First-principles data

When TiZrSr$_{2}$O$_{6}$ [No. 99] is calculated with DFT-PBEsol, the computed VBM–CBM gap is 2.52 eV.
We ran LAK on tin replacing scandium in scandium oxide (Sc$_{2}$O$_{3}$) [No. 167] (x_Sn = 25%) and found that its total spin moment per cell is 1 μB and its largest single-site spin moment (m$_{max}$) is 0.349 μB.
We ran DFT-PBEsol on a (11-20)-oriented surface of Al$_{2}$CTe [No. 160] (3.6-Å-thick slab) and found that its mean distance to the closest neighbouring atom is 2.063 Å, its vertical distance between the film's topmost and bottommost nuclei is 2.697 Å and its shortest interatomic distance d$_{min}$ is 1.870 Å.
We ran DFT-PBE on a (100)-oriented surface of SnPb$_{4}$S$_{5}$ [No. 139] (6.3-Å-thick slab) and found that its mean distance to the closest neighbouring atom is 2.748 Å, its vertical distance between the film's topmost and bottommost nuclei is 4.106 Å and its shortest interatomic distance d$_{min}$ is 2.597 Å.
When ordered In$_{0.5}$Ga$_{0.5}$Sb [No. 156] is calculated with DFT (LDA), the E$_{f}$ is -0.10 eV atom⁻¹.
When InAl$_{5}$P$_{3}$As$_{3}$ [No. 8] is calculated with DFT-r2SCAN, the ρ is 3.495 g cm⁻³, the mean distance to the closest neighbouring atom is 2.404 Å, the a-axis length is 20.74 Å, the b-axis length is 3.989 Å, the length of lattice vector c is 6.912 Å and the conventional unit-cell parameter β is 109.5 deg.
We ran PET-MAD-S 1.6 (machine-learned potential) on Co2NiSi6 [P-3m1] and found that its atomic volume is 12.6 A^3/atom.
We ran DFT-PBE on the (100) surface of In5P3As2 [Imm2] (8.6 Å film) and found that its mean distance to the closest neighbouring atom is 2.573 Å, its vertical distance between the film's topmost and bottommost nuclei is 7.131 Å and its shortest interatomic distance d$_{min}$ is 2.544 Å.
We ran optB88-vdW on a (010)-oriented surface of MnP-type platinum silicide (5.4-Å-thick slab) and found that its mean density of states in a window of roughly ±0.2 eV centred on E$_{F}$ is 0.394 states/eV per atom.
When HfZr3 [P-6m2] is calculated with DFT-PBEsol, the frequency of the lowest Γ-point optical mode (negative values denote imaginary frequencies) is 45.53 1/cm.
When the (110) surface of VCoSi [F-43m] (9.5 Å film) is calculated with DFT-r2SCAN, the E$_{vac}$ − E$_{VBM}$ is 4.45 eV.
When an isolated sheet of WNbS$_{2}$Se$_{2}$ [No. 8] (1 layer thick) is calculated with optB88-vdW, the energy of cleavage is 0.47 J/m2.
When neutral indium on the aluminum site (site 1 of 2) in Al$_{2}$GaIn$_{2}$P$_{5}$ [No. 8] (30-atom supercell, referenced to the pure elements) is calculated with DFT (LDA) (remark: doubtful: it includes the strain energy of another functional's geometry), the E$_{form}$ is 0.66 eV.
We ran DFT-PBEsol on Ni$_{4}$PdCoSi$_{12}$ [No. 65] and found that its mean density of states in a window of roughly ±0.4 eV centred on E$_{F}$ is 0.231 states/eV per atom.
We ran DFT-r2SCAN on a (10-10)-oriented surface of Hf$_{2}$CN [No. 164] (8.2-Å-thick slab) and found that its mean density of states in a window of roughly ±0.2 eV centred on E$_{F}$ is 0.531 states/eV per atom.
We ran DFT-PBE on a neutral H vacancy in AlH3 [Fd-3m] (64-atom cell, Al-rich) and found that its E$_{form}$ is 1.26 eV.
We ran DFT-PBE on a (110)-oriented surface of B1 hafnium nitride (12.8-Å-thick slab) and found that its mean distance to the closest neighbouring atom is 2.213 Å, its vertical distance between the film's topmost and bottommost nuclei is 11.08 Å and its shortest interatomic distance d$_{min}$ is 2.142 Å.
When an isolated sheet of carbon (C) is calculated with r²SCAN+D3(BJ), the WF is 4.28 eV.
We ran DFT-PBEsol on antimony replacing titanium in a sheet of titanium ditelluride (TiTe$_{2}$) (x_Sb = 25%) (remark: doubtful) and found that its WF is 4.91 eV.
When Zn$_{2}$RuFe$_{3}$Ge$_{2}$ [No. 107] is calculated with DFT-PBEsol (remark: doubtful: it includes the strain energy of another functional's geometry), the E$_{f}$ is -0.01 eV atom⁻¹.
When CaF2 (Fm-3m) is measured, the band gap is 12.2 eV. We ran PBE0@PBE on fluorite calcium fluoride and found that its computed largest spacing between adjacent energy levels near the Fermi level is 10.28 eV and its computed energy of the lowest unoccupied state relative to the highest occupied state is 10.28 eV.
When the (110) surface of 3C-SiC [F-43m] (9.2 Å film, hydrogen-capped) is calculated with DFT-PBE, the E$_{vac}$ − E$_{VBM}$ is 5.14 eV.
We ran DFT-PBEsol on mercury replacing aluminum (site 1 of 4) in Al$_{4}$ZrNa [No. 6] (site fraction 1/16) and found that its substitutional energy is 0.01 eV.
We ran DFT-PBEsol on Cu3Au-type AuAg$_{3}$ and found that its atomic volume is 16.7 A^3/atom.
We ran DFT (LDA) on a neutral P interstitial in Al2PAs [R3m] (under -1% of biaxial strain in the (0001) plane ({111} on the underlying cubic axes), 28-atom cell) (remark: doubtful: the moment doesn't fit the electron count, so bands are partly filled on this k-mesh) and found that its computed largest spacing between adjacent energy levels near the Fermi level is 0.735 eV and its computed energy of the lowest unoccupied state relative to the highest occupied state is 0.000 eV.
We ran r²SCAN+D3(BJ) on YLaO$_{2}$I$_{2}$ [No. 74] (remark: doubtful) and found that its reciprocal of the direction-averaged inverse hole effective mass is 0.664 m₀.
When a (100)-oriented surface of AlFe$_{2}$B$_{2}$ MAB phase (5.8-Å-thick slab) is calculated with DFT-PBEsol, the mean distance to the closest neighbouring atom is 1.972 Å, the vertical distance between the film's topmost and bottommost nuclei is 4.356 Å and the shortest interatomic distance d$_{min}$ is 1.745 Å.
When Mg (P63/mmc) is measured, the mean surface energy is 0.79 J/m². We ran DFT-PBEsol on a (311)-oriented surface of fcc magnesium (6.8-Å-thick slab) and found that its surface energy per unit area is 0.80 J/m2.
When a sheet of YCl3 [C2/m] (2 layers) is calculated with LAK, the computed minimum direct band gap is 5.512 eV.
When the (101) surface of Hf2Si [I4/mcm] (4.0 Å film) is calculated with DFT (LDA), the WF is 3.89 eV.
We ran DFT-PBEsol on a (11-20)-oriented surface of SnSi$_{2}$Ge$_{3}$ [No. 156] (slab thickness 8.1 Å, H-passivated) and found that its computed VBM–CBM gap is 1.11 eV.
We ran PET-OMat-S (machine-learned potential) on CaAg [R-3m] and found that its bulk modulus B$_{0}$ is 36 GPa.